DFT results

Formula	System	Method	Remark	Result
reaction Rh(acac)(cod)* → Rh(acac)* + cod* on Rh(111) precovered with 1.3 acac per nm²	1.57 nm² cell, acac: acetylacetonate, cod: 1,5-cyclooctadiene	harmonic transition-state theory on RPBE//rev-vdW-DF2	may be too fast, as any rise to the separated fragments isn't counted; the reactant is unbound in this method, so this means little	log10 of the forward rate constant in s⁻¹ at 200 °C -9.3; log10 of the forward rate constant in s⁻¹ at 300 °C -5.1; log10 of the forward rate constant in s⁻¹ at 400 °C -2.1
surface reaction NH3(ads) + F(ads) → NH2(ads) + HF(ads) on Si-terminated HfSi(210) (lattice parameters b < c < a)	-	harmonic transition-state theory on optB88-vdW//rev-vdW-DF2	the same calculation in rev-vdW-DF2 missed its lab check on barriers	log10 of the forward rate coefficient in s⁻¹ per surface site at 200 °C, for unit coverages of the reactants -7.9; log10 of the forward rate coefficient in s⁻¹ per surface site at 300 °C, for unit coverages of the reactants -4.5; log10 of the forward rate coefficient in s⁻¹ per surface site at 400 °C, for unit coverages of the reactants -2.1; log10 of the backward rate constant in site⁻¹ s⁻¹ at 300 °C and unit coverages 10.3
CCHCHO + O → CCHCO + OH reaction with all species adsorbed on Pt(111)	-	harmonic transition-state theory on rev-vdW-DF2	this method missed its lab check on barriers	log10 of the forward rate coefficient in s⁻¹ per surface site at 200 °C, for unit coverages of the reactants 0.2; log10 of the forward rate coefficient in s⁻¹ per surface site at 300 °C, for unit coverages of the reactants 2.6; log10 of the forward rate coefficient in s⁻¹ per surface site at 400 °C, for unit coverages of the reactants 4.2; log10 of the backward rate constant in site⁻¹ s⁻¹ at 300 °C and unit coverages -0.9
the reaction COOH* → CO* + OH* on Al/Cu-terminated η2-CuAl(001) (axes b < c < a)	-	harmonic transition-state theory on RPBE//rev-vdW-DF2	-	log10 of the forward rate constant in s⁻¹ at 200 °C 5.5; log10 of the forward rate constant in s⁻¹ at 300 °C 6.9; log10 of the forward rate constant in s⁻¹ at 400 °C 7.9; log10 of the backward rate constant in site⁻¹ s⁻¹ at 300 °C and unit coverages 2.8
the reaction Co(Me-amd)2* → Co(Me-amd)* + Me-amd* on Co/Si-terminated CoSi(100) precovered with 2.6 N(CH3)2 per nm²	1.56 nm² cell, Me-amd: N,N'-dimethylacetamidinate	harmonic transition-state theory on RPBE//rev-vdW-DF2	a lower path may have been missed; DFT didn't follow the whole path; may be too fast, as any rise to the separated fragments isn't counted; the reactant is unbound in this method, so this means little	log10 of the forward rate constant in s⁻¹ at 200 °C 8.3; log10 of the forward rate constant in s⁻¹ at 300 °C 9.3; log10 of the forward rate constant in s⁻¹ at 400 °C 10.0
dissociation of adsorbed CuI into Cu and I on the Al-terminated (001) surface of θ-CuAl2 at a precoverage of 21.9 Cu per nm²	cell cross-section 1.46 nm^2	harmonic transition-state theory on optB88-vdW//rev-vdW-DF2	the same calculation in rev-vdW-DF2 missed its lab check on clean surfaces' barriers; the surface itself rearranges; the layer rearranges into a lower form than its reference; an adsorbed state may be short-lived; it may split as it lands; the layer has a lower arrangement that the search missed; the barrier may be far too high, as the path may not begin at the reactant's lowest pose; counts from the reactant's rearranged layer; the top may be too high, as its layer is in a higher form than the reactant's; the layer is metastable	log10 of the forward rate constant in s⁻¹ at 200 °C 2.5; log10 of the forward rate constant in s⁻¹ at 300 °C 4.4; log10 of the forward rate constant in s⁻¹ at 400 °C 5.7
reaction Ta(NH2)Cp2* → TaCp2* + NH2* on N-terminated ε-TaN(10-11)	-	harmonic transition-state theory on RPBE//rev-vdW-DF2	-	log10 of the forward rate constant in s⁻¹ at 200 °C 3.0; log10 of the forward rate constant in s⁻¹ at 300 °C 4.6; log10 of the forward rate constant in s⁻¹ at 400 °C 5.8; log10 of the backward rate constant in site⁻¹ s⁻¹ at 300 °C and unit coverages -3.1
reaction MoHCp(CO)3* → MoH(cyclo[CCHCHCHCH])(CO)3* + H* on Mo(110) precovered with 11.4 H per nm²	cell cross-section 1.75 nm^2	harmonic transition-state theory on rev-vdW-DF2	this method missed its lab check on clean surfaces' barriers; it may split as it lands; the barrier may be far too high, as the path may not begin at the reactant's lowest pose; may be too fast, as any rise to the separated fragments isn't counted	log10 of the forward rate constant in s⁻¹ at 200 °C -6.3; log10 of the forward rate constant in s⁻¹ at 300 °C -2.9; log10 of the forward rate constant in s⁻¹ at 400 °C -0.5
SiH4* scission to SiH3* + H* on Si-terminated CoSi2 (111) precovered by 2.7 C5H5 (Cp) nm⁻²	cell cross-section 1.49 nm^2	harmonic transition-state theory on RPBE//rev-vdW-DF2	the barrier may be too high, as the path starts above the reactants' lowest state; the layer rearranges into a higher form than its reference, and a lower one may exist; the search may have missed a lower arrangement of the layer; the saddle is mainly another motion than the bond's breaking; the reactant is unbound in this method, so this means little	log10 of the forward rate constant in s⁻¹ at 200 °C 4.8; log10 of the forward rate constant in s⁻¹ at 300 °C 6.0; log10 of the forward rate constant in s⁻¹ at 400 °C 6.7
SiH2I2* → SiH2I* + I* over Si-terminated Mo3Si(110) in the presence of 3.0 CO per nm²	cell cross-section 1.35 nm^2	harmonic transition-state theory on optB88-vdW//rev-vdW-DF2	the same calculation in rev-vdW-DF2 missed its lab check on clean surfaces' barriers; it may split as it lands	log10 of the forward rate constant in s⁻¹ at 200 °C 10.8; log10 of the forward rate constant in s⁻¹ at 300 °C 11.1; log10 of the forward rate constant in s⁻¹ at 400 °C 11.3
reaction RuO(chd)* → Ru(chd)* + O* on Ru(10-15) precovered with 11.8 O per nm²	1.35 nm² cell, chd: 1,3-cyclohexadiene	harmonic transition-state theory on optB88-vdW//rev-vdW-DF2	the same calculation in rev-vdW-DF2 missed its lab check on clean surfaces' barriers; the layer rearranges into a higher form than its reference, and a lower one may exist; an adsorbed state may be short-lived; the search may have missed a lower arrangement of the layer; may be too fast, as any rise to the separated fragments isn't counted	log10 of the forward rate constant in s⁻¹ at 200 °C 11.8; log10 of the forward rate constant in s⁻¹ at 300 °C 12.0; log10 of the forward rate constant in s⁻¹ at 400 °C 12.1
CH2CNHCH* → CH2CNHC* + H* on Ni(111)	-	harmonic transition-state theory on rev-vdW-DF2	this method missed its lab check on barriers	log10 of the forward rate constant in s⁻¹ at 200 °C 6.1; log10 of the forward rate constant in s⁻¹ at 300 °C 7.4; log10 of the forward rate constant in s⁻¹ at 400 °C 8.3; log10 of the backward rate constant in site⁻¹ s⁻¹ at 300 °C and unit coverages 7.5
splitting of surface-bound AlCl3 into adsorbed AlCl2 and one chlorine adatom on the aluminum-terminated (110) face of Al3Ti precovered with 6.4 iodine atoms per square nanometer	cell cross-section 1.4 nm^2	harmonic transition-state theory on rev-vdW-DF2	this method missed its lab check on clean surfaces' barriers; an adsorbed state may be short-lived; the layer has a lower arrangement that the search missed; the saddle has no imaginary mode on a rigid slab; getting through the layer probably has a higher barrier; the saddle is mainly another motion than the bond's breaking; may be too fast, as any rise to the separated fragments isn't counted	log10 of the forward rate constant in s⁻¹ at 200 °C -3.2; log10 of the forward rate constant in s⁻¹ at 300 °C -0.6; log10 of the forward rate constant in s⁻¹ at 400 °C 1.2
CCH2CHCCCHCHC(ads) → CCH2CHCC(ads) + CHCHC(ads) on Ir(100)	-	harmonic transition-state theory on rev-vdW-DF2	this method missed its lab check on barriers	log10 of the forward rate constant in s⁻¹ at 200 °C -4.6; log10 of the forward rate constant in s⁻¹ at 300 °C -1.4; log10 of the forward rate constant in s⁻¹ at 400 °C 0.8; log10 of the backward rate constant in site⁻¹ s⁻¹ at 300 °C and unit coverages 0.9
reaction Sc(MeCp)3* → Sc(MeCp)2* + (MeCp)* on Al/Sc-terminated Al3Sc(111) precovered with 2.5 CH3CH(CH2)CH3 per nm²	cell cross-section 2.03 nm^2	harmonic transition-state theory on rev-vdW-DF2	this method missed its lab check on clean surfaces' barriers; the barrier may be too high, as the path starts above the reactants' lowest state; only an estimate, as no saddle converged; may be too fast, as any rise to the separated fragments isn't counted	log10 of the forward rate constant in s⁻¹ at 200 °C -1.6; log10 of the forward rate constant in s⁻¹ at 300 °C 0.9; log10 of the forward rate constant in s⁻¹ at 400 °C 2.6
the reaction Ni(tmeda)Cl2* → Ni(tmeda)Cl* + Cl* on Al-terminated Ni2Al3(10-11)	tmeda: tetramethylethylenediamine	harmonic transition-state theory on r²SCAN+rVV10//rev-vdW-DF2	the same calculation in rev-vdW-DF2 missed its lab check on barriers; may be bound too weakly, as this method favours another spin; it probably has a faster way to split	log10 of the forward rate constant in s⁻¹ at 200 °C 11.9; log10 of the forward rate constant in s⁻¹ at 300 °C 12.0; log10 of the forward rate constant in s⁻¹ at 400 °C 12.1; log10 of the backward rate constant in site⁻¹ s⁻¹ at 300 °C and unit coverages 6.4; log₁₀ of the surface reaction probability per collision from the gas phase at 300 °C 0.0
the reaction CH3CH(CH3)NH2* → CH3CH(CH2)NH2* + H* on Al-terminated NiAl(100)	-	harmonic transition-state theory on rev-vdW-DF2	this method missed its lab check on barriers	log10 of the forward rate constant in s⁻¹ at 200 °C 3.1; log10 of the forward rate constant in s⁻¹ at 300 °C 4.7; log10 of the forward rate constant in s⁻¹ at 400 °C 5.8; log10 of the backward rate constant in site⁻¹ s⁻¹ at 300 °C and unit coverages -2.3; log₁₀ of the surface reaction probability per collision from the gas phase at 300 °C -0.2
reaction H2* → 2 H* on Si-terminated MnP-type RhSi(011) (axes b < a < c) precovered with 15.2 H per nm²	cell cross-section 1.58 nm^2	harmonic transition-state theory on rev-vdW-DF2	this method missed its lab check on clean surfaces' barriers	log10 of the forward rate constant in s⁻¹ at 200 °C 7.3; log10 of the forward rate constant in s⁻¹ at 300 °C 7.7; log10 of the forward rate constant in s⁻¹ at 400 °C 8.1; log10 of the backward rate constant in site⁻¹ s⁻¹ at 300 °C and unit coverages 12.5
the reaction SiH4* + Cl* → SiH3* + HCl* on Si/Ti-terminated C54-TiSi2(131) (axes a < b < c)	-	harmonic transition-state theory on RPBE//rev-vdW-DF2	the path's real top is probably higher; probably too high; only an estimate, as no saddle converged; a reactant or product has no intact minimum	log10 of the forward rate coefficient in s⁻¹ per surface site at 200 °C, for unit coverages of the reactants -5.1; log10 of the forward rate coefficient in s⁻¹ per surface site at 300 °C, for unit coverages of the reactants -1.6; log10 of the forward rate coefficient in s⁻¹ per surface site at 400 °C, for unit coverages of the reactants 0.8
reaction Ni(CH2CHCH2)(Cp)* + H* → Ni(CH2CHCH2)* + CpH* on Si-terminated NiSi2(111) precovered with 5.2 H per nm²	cell cross-section 1.15 nm^2	harmonic transition-state theory on r²SCAN+rVV10//rev-vdW-DF2	the same calculation in rev-vdW-DF2 missed its lab check on clean surfaces' barriers; the barrier may be too high, as the path starts above the reactants' lowest state; the barrier may be too low, as DFT didn't follow the whole path; a lower path may have been missed; DFT didn't follow the whole path; may be too fast, as any rise to the separated fragments isn't counted	log10 of the forward rate coefficient in s⁻¹ per surface site at 200 °C, for unit coverages of the reactants -0.7; log10 of the forward rate coefficient in s⁻¹ per surface site at 300 °C, for unit coverages of the reactants 1.8; log10 of the forward rate coefficient in s⁻¹ per surface site at 400 °C, for unit coverages of the reactants 3.6
c-[CCH(O)CHCHCH]* + O* → c-[C(O)CCHCHCH]* + OH* on Cu(111)	-	harmonic transition-state theory on r²SCAN+rVV10//rev-vdW-DF2	the same calculation in rev-vdW-DF2 missed its lab check on barriers	log10 of the forward rate coefficient in s⁻¹ per surface site at 200 °C, for unit coverages of the reactants 7.1; log10 of the forward rate coefficient in s⁻¹ per surface site at 300 °C, for unit coverages of the reactants 8.2; log10 of the forward rate coefficient in s⁻¹ per surface site at 400 °C, for unit coverages of the reactants 9.0; log10 of the backward rate constant in site⁻¹ s⁻¹ at 300 °C and unit coverages -0.8
the reaction TiI4* → TiI3* + I* on Si/Ti-terminated Ti5Si3(0001)	-	harmonic transition-state theory on optB88-vdW//rev-vdW-DF2	the same calculation in rev-vdW-DF2 missed its lab check on barriers; the program warned about an electronic state; it probably has a faster way to split; no saddle, as the path falls straight to the products; further bonds break past the saddle	log10 of the forward rate constant in s⁻¹ at 200 °C 13.0; log10 of the forward rate constant in s⁻¹ at 300 °C 12.9; log10 of the forward rate constant in s⁻¹ at 400 °C 12.8; log10 of the backward rate constant in site⁻¹ s⁻¹ at 300 °C and unit coverages -6.0
Langmuir–Hinshelwood step ZrCpCl3* + AlH3* → ZrCpCl2* + AlH3Cl* on D0_23-type ZrAl3(110) with Al termination	-	harmonic transition-state theory on rev-vdW-DF2	this method missed its lab check on barriers; the saddle is mainly another motion than the bond's breaking; further bonds break past the saddle	log10 of the forward rate coefficient in s⁻¹ per surface site at 200 °C, for unit coverages of the reactants 7.4; log10 of the forward rate coefficient in s⁻¹ per surface site at 300 °C, for unit coverages of the reactants 8.3; log10 of the forward rate coefficient in s⁻¹ per surface site at 400 °C, for unit coverages of the reactants 8.9; log10 of the backward rate constant in site⁻¹ s⁻¹ at 300 °C and unit coverages 6.9
the reaction cyclo[C(CH2CH3)(SiI)CHCHCHCH]* → cyclo[C(CH2CH3)(Si)CHCHCHCH]* + I* on Ni/Si-terminated NiSi(010) (axes b < a < c)	-	harmonic transition-state theory on RPBE//rev-vdW-DF2	the saddle has no imaginary mode on a rigid slab	log10 of the forward rate constant in s⁻¹ at 200 °C 12.1; log10 of the forward rate constant in s⁻¹ at 300 °C 12.1; log10 of the forward rate constant in s⁻¹ at 400 °C 12.1; log10 of the backward rate constant in site⁻¹ s⁻¹ at 300 °C and unit coverages 11.4
Hf(NH2)F* → Hf(NH)F* + H* on Hf/N-terminated HfN(100)	-	harmonic transition-state theory on RPBE//rev-vdW-DF2	the barrier may be too low, as DFT didn't follow the whole path	log10 of the forward rate constant in s⁻¹ at 200 °C 4.9; log10 of the forward rate constant in s⁻¹ at 300 °C 6.3; log10 of the forward rate constant in s⁻¹ at 400 °C 7.3; log10 of the backward rate constant in site⁻¹ s⁻¹ at 300 °C and unit coverages 1.3
reaction Al(C2H5)(Cp)* → Al(C2H5)* + (Cp)* on Al/Co-terminated CoAl(110)	-	harmonic transition-state theory on RPBE//rev-vdW-DF2	an adsorbate's ring lies on the surface, and has nearly left its metal	log10 of the forward rate constant in s⁻¹ at 200 °C 9.9; log10 of the forward rate constant in s⁻¹ at 300 °C 10.6; log10 of the forward rate constant in s⁻¹ at 400 °C 11.0
the reaction Co(Me-amd)* → Co* + Me-amd* on Co(0001)	Me-amd: N,N'-dimethylacetamidinate	harmonic transition-state theory on optB88-vdW//rev-vdW-DF2	the same calculation in rev-vdW-DF2 missed its lab check on barriers; the saddle has no imaginary mode on a rigid slab	log10 of the forward rate constant in s⁻¹ at 200 °C 11.0; log10 of the forward rate constant in s⁻¹ at 300 °C 11.3; log10 of the forward rate constant in s⁻¹ at 400 °C 11.6; log10 of the backward rate constant in site⁻¹ s⁻¹ at 300 °C and unit coverages 11.0
MoSi2(112) surface reaction SiHCl3* → SiHCl2* + Cl* (tetragonal structure, Si-terminated slab, 16.9 at./nm² of preadsorbed Si)	cell cross-section 1.24 nm^2	harmonic transition-state theory on r²SCAN+rVV10//rev-vdW-DF2	the same calculation in rev-vdW-DF2 missed its lab check on clean surfaces' barriers; the surface itself rearranges; the layer rearranges into a lower form than its reference; the layer has a lower arrangement that the search missed; counts from the reactant's rearranged layer; the top may be too high, as its layer is in a higher form than the reactant's	log10 of the forward rate constant in s⁻¹ at 200 °C 4.9; log10 of the forward rate constant in s⁻¹ at 300 °C 6.1; log10 of the forward rate constant in s⁻¹ at 400 °C 7.0
WSi2(112) surface reaction SiH3Cl* → SiH2Cl* + H* (tetragonal structure, Si-terminated slab, 9.6 at./nm² of preadsorbed Si)	cell cross-section 1.24 nm^2	harmonic transition-state theory on optB88-vdW//rev-vdW-DF2	the same calculation in rev-vdW-DF2 missed its lab check on clean surfaces' barriers; the surface itself rearranges	log10 of the forward rate constant in s⁻¹ at 200 °C 5.7; log10 of the forward rate constant in s⁻¹ at 300 °C 6.7; log10 of the forward rate constant in s⁻¹ at 400 °C 7.5; log10 of the backward rate constant in site⁻¹ s⁻¹ at 300 °C and unit coverages 3.5; log₁₀ of the surface reaction probability per collision from the gas phase at 300 °C -3.1
SiCl4* → SiCl3* + Cl* elementary reaction on Si-terminated PtSi ((011) facet, axes b < a < c) with an Pt precoverage of 17.7 per nm²	cell cross-section 1.58 nm^2	harmonic transition-state theory on r²SCAN+rVV10//rev-vdW-DF2	the same calculation in rev-vdW-DF2 missed its lab check on clean surfaces' barriers; the saddle is mainly another motion than the bond's breaking; may be too fast, as any rise to the separated fragments isn't counted	log10 of the forward rate constant in s⁻¹ at 200 °C 9.4; log10 of the forward rate constant in s⁻¹ at 300 °C 9.9; log10 of the forward rate constant in s⁻¹ at 400 °C 10.2; log₁₀ of the surface reaction probability per collision from the gas phase at 300 °C 0.0
CNH* → CN* + H* on Al/Ru-terminated RuAl(110)	-	harmonic transition-state theory on optB88-vdW//rev-vdW-DF2	the same calculation in rev-vdW-DF2 missed its lab check on barriers	log10 of the forward rate constant in s⁻¹ at 200 °C 7.6; log10 of the forward rate constant in s⁻¹ at 300 °C 8.5; log10 of the forward rate constant in s⁻¹ at 400 °C 9.1; log10 of the backward rate constant in site⁻¹ s⁻¹ at 300 °C and unit coverages 6.7
surface reaction SiCl2N(CH3)2(a) → N(CH3)2(a) + SiCl2(a) on (Sc,Si)-terminated ScSi(010) in the c < a < b axis convention	-	harmonic transition-state theory on rev-vdW-DF2	this method missed its lab check on barriers; further bonds break past the saddle	log10 of the forward rate constant in s⁻¹ at 200 °C 4.3; log10 of the forward rate constant in s⁻¹ at 300 °C 5.8; log10 of the forward rate constant in s⁻¹ at 400 °C 6.9; log10 of the backward rate constant in site⁻¹ s⁻¹ at 300 °C and unit coverages 3.1